At the r²SCAN level, LiAlBPN₄ (No. 82) shows a formation energy from the elements of -1.10 eV/atom.

At the r²SCAN level, SnSi₆ (No. 12) shows a volume per atom of 21.9 A^3/atom.

At the r²SCAN level, KBa₂RuNb₂O₉ (No. 194) shows a ρ_calc of 6.17 g/cm3, an E_compound − E_competing phases of 3 meV atom⁻¹, an atomisation energy per atom of 6.03 eV/atom and a N(EF) of 0.07 per eV per atom.

At the HSE level, Zn₂GeS₄ (No. 82) shows a calculated band gap of 3.11 eV.

At the r²SCAN level, the (111) face of CaC₂ (No. 136) shows a WF of 3.07 eV.

According to r2SCAN+rVV10, Rb₃SbTe₄ (No. 62) has a rigidity modulus of 7 GPa and a Young's modulus of 17 GPa.

According to PBEsol+DMFT at 600 K with a fixed double counting, paramagnetic, Na4PbTi3(CN2)8 (R-3m) (double counting: fixed, bands: pbesol, kelvin: 600) has a DMFT gap in the paramagnetic phase of 0.0 eV, a DMFT quasiparticle mass enhancement m*/mb of 2.09, a coefficient of the T-linear electronic heat capacity per formula unit in DMFT of 60.2 mJ/(mol K²), a largest persistent on-site moment along one axis in the paramagnetic DMFT solution of 0.52 μB and a maximum DMFT instantaneous local moment √⟨m_z²⟩ of 1.41 μB.

At the r2SCAN+rVV10 level, SiSe₃ (No. 14) shows a calculated minimum direct band gap of 1.92 eV.

At the r2SCAN+rVV10 level, zinc-blende CdSe (F-43m) shows a net magnetic moment μ of 0.00 μB/atom.

According to r²SCAN, Zn₂InO₄ (No. 2) has a volume per atom of 13.1 A^3/atom.

At the r²SCAN level, ScF₃ (No. 17) shows a ρ_calc of 3.44 g/cm3, an E_compound − E_competing phases of 41 meV atom⁻¹ and an atomisation energy per atom of 5.88 eV/atom. Experiment gives ScF3 (Pm-3m) a density of 2.53 g/cm³ (293 K) and a cohesive energy of 5.86 eV per atom (heats of formation).

According to GGA-PBEsol, the (011̄3) face of TiTaB₂N (No. 156) has a γ_surf of 3.29 J m⁻².

According to r²SCAN, Ti₂In₄Sn (No. 127) has a volume per atom of 21.7 A^3/atom.

According to r²SCAN, Zn₃CrN₄ (No. 215) has a formation energy from the elements of -0.22 eV/atom.

According to r²SCAN, Sc₁₆NiGa₆Al₉ (No. 225) has a volume per atom of 18.8 A^3/atom.

According to r²SCAN, GdCuCr₄S₈ (No. 216) has a net magnetic moment μ of 1.36 μB/atom.